Within B3LYP-D4/C-PCM, the first transition state in the aqueous cleavage of the Si-Si bond of SiH(SiH3)2-SiH3 (a cluster model of silicon) by F⁻ (3 further explicit waters, etchant at 1 mol/L, direct path with no adduct; at this point: Si-F forms, Si-O forms and Si-Si breaks) is found to have a Si–Si distance to the leaving group of 4.085 angstrom and an absolute value of the imaginary frequency of 60 cm⁻¹.
the Ga–Nb pair (neutral atoms, isolated) (most stable electronic state found, E = 0 for the dissociated atoms) was studied in scalar-relativistic ωB97M-V (remark: not checked against measurements), where its two-body interaction energy at 1.3 Å separation equals 38.71 eV, its two-body interaction energy at 1.4 Å separation equals 25.28 eV, its two-body interaction energy at 1.5 Å separation equals 16.52 eV, its two-body interaction energy at 1.6 Å separation equals 10.40 eV, its two-body interaction energy at 1.8 Å separation equals 3.675 eV and its two-body interaction energy at 2 Å separation equals 0.743 eV.
Within HSE06 (relaxed in HSE06), an O vacancy in amorphous In-Ga-Zn oxide (In:Ga:Zn = 2:1:1) (Fermi level at the conduction band minimum, against ½O2) (remark: a learned potential made the glass; not checked against measurements) is found to have a site-to-site variation (standard deviation) of ΔH_f for the defect with charge +2 of 0.71 eV.
Within harmonic transition-state theory on RPBE//rev-vdW-DF2, the surface reaction CH3OH(ad) → CH2OH(ad) + H(ad) on ethylbenzene-modified Ru(0001) (1.3 molecules nm⁻²) (1.59 nm² cell, PhEt: ethylbenzene) (remark: any barrier to entering the layer is left out) is found to have a log10(s_r) at 300 °C, with s_r the reactive sticking coefficient without blocking by the layer of -13.5.
O-assisted acetylacetonate decomposition (acac* + O* → CH3C(O)CHC(CH2)O* + OH*) on Pt(111) (acac: acetylacetonate) was studied in harmonic transition-state theory on optB88-vdW//rev-vdW-DF2 (remark: the same calculation in rev-vdW-DF2 missed its lab check on barriers; the barrier may be too low, as DFT didn't follow the whole path), where its log10 k_fwd (s⁻¹ per site, unit coverages) at 200 °C equals 4.3, its log10 k_fwd (s⁻¹ per site, unit coverages) at 300 °C equals 5.8, its log10 k_fwd (s⁻¹ per site, unit coverages) at 400 °C equals 6.9 and its lg(k_rev/s⁻¹) at 300 °C, site-normalised, unit coverages equals 3.7.
Within r2SCAN+rVV10, the reaction MoO2Cl2 → MoO2Cl2* (in which the surface's O-Si bond parts) at a full inhibitor layer of aniline (bound by aniline → C6H6N* + H*; 1.4 per nm²) on amorphous SiO2 after drying, with exposed, strained Si and a free OH coverage of 1.4 per nm² (supercell area of 1.45 nm²) (remark: one patch of a glass that a learned potential made; the slab has a lower form) is found to have a d_short(O-Si) of the reacting pairs at the TS of 1.76 angstrom, a d_long(O-Si) of the reacting pairs at the TS of 2.16 angstrom and a Mo–O distance of the forming or breaking bond in the activated complex of 2.04 angstrom.
a shorted capacitor of wurtzite ZnO (0001) between Au(111) electrodes (8 cation planes thick, fcc Au strained to fit the film, abrupt single-domain model) was studied in PBEsol in Quantum ESPRESSO on r2SCAN+rVV10 geometries (remark: the same calculation in HSE06 missed its lab check; an electrode reconstructed; carriers spilled into the film in r2SCAN+rVV10, so barriers and fields reflect a pinned band edge, not the interface), where its E_C − E_F at the interface that the polarisation points away from equals 0.22 eV, its E_C − E_F at the interface that the polarisation points towards equals -0.24 eV, its φ_Bp at the interface where P points from the electrode into the film equals 0.57 eV and its depth of the valence-band maximum below the electrode Fermi level (P toward the interface) equals 1.03 eV.
oxygen interstitial (O_i) in low-density amorphous InGaZnO4, density 5.53 g/cc (average over sites) was studied in DFT-HSE06 (remark: a learned potential made the glass; not checked against measurements, and a related check on crystals missed; the RPA puts such levels lower in energy), where its E_c − ε(-2/0) equals 1.10 eV.
Within transition-state theory on r2SCAN+rVV10 (no better than guessing on published processes), the initial uptake of dichlorobis(cyclopentadienyl)hafnium after the inhibitor acetylacetone (enol) (100 Pa; a layer with a one-molecule gap in each cell wherever it stays) on clean (111) surface of copper in comparison with amorphous HfO2 bearing 6.7 OH per square nanometer (P_prec = 10 Pa) (remark: this method missed its lab check on sticking probabilities; first steps on ideal surfaces, not a film's selectivity; one patch of a glass that a learned potential made; the limits are for a further step that takes 1 s or no time; this approach missed its lab check on selectivity; uptake on Cu(111) is rough; uptake on HfO2 may be too low) is found to have a lower bound on the orders of magnitude by which uptake is faster on Cu(111) than on HfO2 at 150 °C of 0.1, a lower bound on the orders of magnitude by which uptake is faster on Cu(111) than on HfO2 at 250 °C of -2.3, a lower bound on the orders of magnitude by which uptake is faster on Cu(111) than on HfO2 at 350 °C of -4.0, an upper bound of log_10(r_Cu(111)/r_HfO2), r = uptake rate, at 150 °C of 17.1, an upper bound of log_10(r_Cu(111)/r_HfO2), r = uptake rate, at 250 °C of 16.3 and an upper bound of log_10(r_Cu(111)/r_HfO2), r = uptake rate, at 350 °C of 15.7.
A Ca–H defect pair (Ca_Al–H_i) in corundum (Al2O3) (charge +2, C1 symmetry, local vibrational mode: the highest of 2, mainly a stretch of O-H) was studied in DFT-r2SCAN (remark: rough, as the stretch pulls hard on its neighbours), where its deuterium isotopic shift Δν in the harmonic approximation (D substituted for the defect H) equals -904.3 cm⁻¹, its H/D wavenumber ratio in the harmonic approximation on deuteration of the defect equals 1.375 and its Δω_harm (¹⁶O → ¹⁸O at an O site 0.99 Å from the defect H) equals -10.2 cm⁻¹.
A H–H defect pair (H_i–H_i) in MgO (charge 0, C3v symmetry, local vibrational mode: the 3rd highest of 4, mainly a rattling of the whole H2 molecule, 2-fold degenerate) was studied in HSE06 at r2SCAN's lattice (remark: the structure may be metastable in r2SCAN; the structure changed as it relaxed), where its harmonic wavenumber for a supercell of 78 lattice sites with single-k-point sampling equals 1138 cm⁻¹.
Within ωB97X-D3(BJ), gaseous GeCl3(NHtBu)⁺ (doublet, cation of: (tert-butylamino)trichlorogermane) (remark: the ion is at best metastable) is found to have a Ge Hirshfeld charge of 0.50 e, a Hirshfeld charge on each Cl atom of -0.02 e, a Hirshfeld charge on the tert-butylamido ligand of 0.57 e, a Hirshfeld spin density on Ge of 0.03, a per-atom Cl Hirshfeld spin population of 0.01 and a Hirshfeld spin population on the tert-butylamido ligand of 0.94.
a (001)-oriented SrRuO3/P4mm-PbZr0.5Ti0.5O3/SrRuO3 heterostructure with RuO2-terminated electrodes under short-circuit boundary conditions (17 cation planes thick, ending in PbO, ordered alloy, cubic perovskite SrRuO3 strained to fit the film, abrupt single-domain model, planes counted from the interface that the polarization points away from) was studied in r2SCAN+rVV10 (remark: not checked against measurements), where its out-of-plane polar cation–anion displacement δ_z in cation plane 7 equals 0.43 angstrom, its out-of-plane polar cation–anion displacement δ_z in cation plane 8 equals 0.32 angstrom, its out-of-plane polar cation–anion displacement δ_z in cation plane 9 equals 0.42 angstrom, its out-of-plane polar cation–anion displacement δ_z in cation plane 10 equals 0.32 angstrom, its out-of-plane polar cation–anion displacement δ_z in cation plane 11 equals 0.42 angstrom and its out-of-plane polar cation–anion displacement δ_z in cation plane 12 equals 0.32 angstrom.
A C atom (in C5H6OZr; bonded to H, 2 C and Zr; one of 5 alike) of the adsorbed product of the step (O)2Zr(C5H5)(NMe2)* + H2O → (O)2Zr(C5H5)(OH)* + HNMe2 (earlier: ZrCp(NMe2)3 binds at O-H and loses NMe2 as HNMe2, then the grafted group loses NMe2 as HNMe2 to another O-H) on hydroxylated monoclinic ZrO2(-111) surface (4.5 bridging OH/nm²) (adsorbed at a surface density of 0.75 × 10¹⁴ per cm²) was studied in PBEsol ΔSCF on r2SCAN+rVV10 geometries (remark: its lab check passed, but had no case like this; the product may have lower forms), where its BE(C 1s) relative to E_vac of the surface prior to adsorption (single-line experimental calibration) equals 289.32 eV.
the gas-phase dissociation SiH2(OSiMe3) → SiH2 + OSiMe3 was studied in PBE0-D3(BJ)//ωB97X-D3(BJ) (remark: not checked against measurements), where its bond cleavage energy at 0 K equals 4.54 eV.
Within r2SCAN-D4//ωB97X-D3(BJ), the MoS + F⁻ channel of DEA to gaseous MoSF (remark: not checked against measurements) is found to have a thermochemical onset at 0 K of 2.38 eV.